Computed values

formula  symmetry  method  remark  magnetic moment per atom [Bohr magnetons per atom]
Cs2InBr5  No. 63  r2SCAN+rVV10  -  0.00
SbAsF6  No. 6  r2SCAN+D4  -  0.00
lithium tetrahydroberyllate  No. 122  r2SCAN  -  0.00
Cd2(CN2)F2  No. 12  r2SCAN  -  0.00
GdCu2  No. 74  r2SCAN+rVV10  the magnetic order is undecided  2.48
K2NiF5  No. 55  r2SCAN+U  -  0.00
half-Heusler ZrNiSn  F-43m  r2SCAN  -  0.00
Mn2PtGa2  No. 65  r2SCAN+rVV10  -  0.00
potassium tetrafluoroborate  No. 40  PBE  -  0.00
CsCu2Se2  C2/m  r2SCAN+rVV10  -  0.00
vanadium pentoxide  No. 129  r2SCAN  -  0.00
zinc thioaluminate  No. 227  r2SCANh  -  0.00
GdMgAlTe4  No. 23  r2SCAN  -  0.00
Sr5PtCdTl  No. 46  r2SCAN  -  0.00
Zn2Mn2TeO8  C2/m  r2SCAN  -  0.00
Ba2Mn3FeSb4  No. 67  r2SCAN  -  0.00